Task: estimate the PBE0-D3(BJ)//ωB97X-D3(BJ) result for the gas-phase protolysis WH(O)F3 + H2 → WH2(O)F2 + HF (remark: the same calculation in ωB97M-V missed its lab check on transition metals' reaction enthalpies).
Answer: ΔH of reaction at 298 K 99.8 kJ/mol

Task: estimate the PBE0-D3(BJ)//ωB97X-D3(BJ) result for the gas-phase conversion of AlFI2 to AlI3 via protonolysis by HI with release of HF.
Answer: ΔH of reaction at 298 K 23.1 kJ/mol

Q: What does PBE0-D3(BJ)//ωB97X-D3(BJ) give for the gas-phase oxidative addition RhCp + SiHCl3 → RhH(SiCl3)Cp (remark: the same calculation in ωB97M-V missed its lab check on transition metals' reaction enthalpies; an atom bridges the metal and another atom in the product)?
A: The ΔH of reaction at 298 K is -219.1 kJ/mol.

Task: estimate the PBE0-D3(BJ)//ωB97X-D3(BJ) result for the gas-phase ligand exchange GeH3Cl + SiH4 → GeH4 + SiH3Cl (remark: not checked against measurements).
Answer: ΔH of reaction at 298 K -20.4 kJ/mol

Task: estimate the ωB97M-V//ωB97X-D3(BJ) result for the gas-phase abstraction pathway from Ti(CH3)Cl3 + H to Ti(CH2)Cl3 + H2 (remark: this method missed its lab check on transition metals' reaction enthalpies).
Answer: ΔH of reaction at 298 K -15.7 kJ/mol, molar Gibbs energy change on reaction at 100 °C and a pressure of 1 bar -31.4 kJ/mol, molar Gibbs energy change on reaction at 200 °C and a pressure of 1 bar -35.3 kJ/mol, molar Gibbs energy change on reaction at 300 °C and a pressure of 1 bar -39.3 kJ/mol and molar Gibbs energy change on reaction at 400 °C and a pressure of 1 bar -43.2 kJ/mol

Task: estimate the PBE0-D3(BJ)//ωB97X-D3(BJ) result for the gas-phase formation of Hf(C2H5)2Cl2 and Zn(C2H5)Cl from Hf(C2H5)Cl3 and Zn(C2H5)2 via ligand exchange (remark: not checked against measurements).
Answer: ΔH of reaction at 298 K 34.4 kJ/mol

Q: What does ωB97M-V//ωB97X-D3(BJ) give for the gas-phase addition reaction of OsO4 with SiH2Cl2 giving OsO3(SiH2ClO)Cl (remark: not checked against measurements)?
A: The ΔH of reaction at 298 K is 62.0 kJ/mol, the molar Gibbs energy change on reaction at 100 °C and a pressure of 1 bar is 118.5 kJ/mol, the molar Gibbs energy change on reaction at 200 °C and a pressure of 1 bar is 134.6 kJ/mol, the molar Gibbs energy change on reaction at 300 °C and a pressure of 1 bar is 150.8 kJ/mol and the molar Gibbs energy change on reaction at 400 °C and a pressure of 1 bar is 166.9 kJ/mol.

Q: What does PBE0-D3(BJ)//ωB97X-D3(BJ) give for the bimolecular gas-phase insertion step SiF2 + GeH4 → GeH3SiHF2?
A: The ΔH of reaction at 298 K is -147.6 kJ/mol.

Q: What does ωB97M-V//ωB97X-D3(BJ) give for the gas-phase ligand exchange Ir(Me-amd)(CO)2 + AlH3 → IrH(CO)2 + AlH2(Me-amd) (Me-amd: N,N'-dimethylacetamidinate) (remark: not checked against measurements)?
A: The ΔH of reaction at 298 K is -22.3 kJ/mol, the molar Gibbs energy change on reaction at 100 °C and a pressure of 1 bar is -34.2 kJ/mol, the molar Gibbs energy change on reaction at 200 °C and a pressure of 1 bar is -38.4 kJ/mol, the molar Gibbs energy change on reaction at 300 °C and a pressure of 1 bar is -42.8 kJ/mol and the molar Gibbs energy change on reaction at 400 °C and a pressure of 1 bar is -47.4 kJ/mol.

Task: estimate the ωB97M-V//ωB97X-D3(BJ) result for the gas-phase protolysis SiBr3F + HF → SiBr2F2 + HBr.
Answer: ΔH of reaction at 298 K -61.0 kJ/mol, molar Gibbs energy change on reaction at 100 °C and a pressure of 1 bar -63.5 kJ/mol, molar Gibbs energy change on reaction at 200 °C and a pressure of 1 bar -64.3 kJ/mol, molar Gibbs energy change on reaction at 300 °C and a pressure of 1 bar -65.1 kJ/mol and molar Gibbs energy change on reaction at 400 °C and a pressure of 1 bar -65.9 kJ/mol

Task: estimate the PW6B95-D3(BJ)//ωB97X-D3(BJ) result for the gas-phase conversion of SiHCl3 to SiCl3OC(CH3)(O) via protonolysis by CH3C(O)OH with release of H2.
Answer: ΔH of reaction at 298 K -76.1 kJ/mol

Task: estimate the ωB97M-V//ωB97X-D3(BJ) result for the gas-phase formation of MoH2Cl3 and BH2Cl from MoHCl4 and BH3 via ligand exchange (remark: not checked against measurements).
Answer: ΔH of reaction at 298 K -60.9 kJ/mol, molar Gibbs energy change on reaction at 100 °C and a pressure of 1 bar -71.5 kJ/mol, molar Gibbs energy change on reaction at 200 °C and a pressure of 1 bar -74.6 kJ/mol, molar Gibbs energy change on reaction at 300 °C and a pressure of 1 bar -77.6 kJ/mol and molar Gibbs energy change on reaction at 400 °C and a pressure of 1 bar -80.8 kJ/mol